formula  symmetry  system  functional  remark  result
Pd  Fm-3m, cubic  interstitial H atom, another low site, H next to 6 Pd, 1.96 Å from the nearest ideal Pd site  DFT (r2SCAN)  not checked against measurements; run without spin, though r2SCAN would give the crystal moments  relative energy (above r2SCAN's most stable site, which has H next to 4 Pd; without zero-point energy) 0.01 eV
TiAlN2  I4_1/amd, tetragonal  interstitial H atom, another low site, H next to 1 N, 0.90 Å from the nearest ideal N site  DFT (r2SCAN)  not checked against measurements  relative energy (above r2SCAN's most stable site, which has H next to 2 Ti and 4 N and 2 Al; without zero-point energy) 0.10 eV
Ta2N  P-31m, trigonal  interstitial O atom, another low site, O next to 4 Ta and 3 N, 1.64 Å from the nearest ideal Ta site  r2SCAN+rVV10 on rescaled r2SCAN geometries  not checked against measurements  relative energy (above r2SCAN's most stable site, which has O next to 6 Ta and 2 N; without zero-point energy) 0.10 eV
MoN  Pnma  interstitial H, another low site, H next to 1 N, 1.08 Å from the nearest ideal N site  PBEsol on rescaled r2SCAN geometries  not checked against measurements  relative energy (above r2SCAN's most stable site, which has H next to 3 Mo and 4 N; without zero-point energy) 0.53 eV
W  Pm-3n, cubic  interstitial H atom, another low site, H next to 4 W, 1.75 Å from the nearest ideal W site  r2SCAN+rVV10 on rescaled r2SCAN geometries  not checked against measurements  relative energy (above r2SCAN's most stable site, which has H next to 4 W; without zero-point energy) 0.09 eV
Cu  Fm-3m, cubic  interstitial P atom, another low site, P next to 7 Cu, 1.56 Å from the nearest ideal Cu site  PBEsol on rescaled r2SCAN geometries  not checked against measurements  relative energy (above r2SCAN's most stable site, which has P next to 6 Cu, host Cu displaced off the lattice sites; without zero-point energy) 0.04 eV
Mo3Si  Pm-3n, cubic  interstitial H atom, another low site, H next to 1 Si and 3 Mo, 1.63 Å from the nearest ideal Si site  RPBE on rescaled r2SCAN geometries  not checked against measurements  relative energy (above r2SCAN's most stable site, which has H next to 4 Mo; without zero-point energy) 0.18 eV
Hf  P63/mmc  interstitial H, another low site, H next to 6 Hf, 2.23 Å from the nearest ideal Hf site  PBEsol on rescaled r2SCAN geometries  not checked against measurements  relative energy (above r2SCAN's most stable site, which has H next to 4 Hf; without zero-point energy) 0.06 eV
W2C  P-31m, trigonal  interstitial H atom, another low site, H takes a site of C and pushes that atom out, H next to 6 W, host C displaced off the lattice sites, 0.42 Å from the nearest ideal C site  RPBE on rescaled r2SCAN geometries  not checked against measurements  relative energy (above r2SCAN's most stable site, which has H next to 6 W and 2 C; without zero-point energy) 0.26 eV
TiAl3  I4/mmm, tetragonal  interstitial O atom, another low site, O next to 1 Ti and 4 Al, 1.83 Å from the nearest ideal Ti site  DFT (r2SCAN)  not checked against measurements  relative energy (above r2SCAN's most stable site, which has O next to 3 Al and 2 Ti; without zero-point energy) 0.03 eV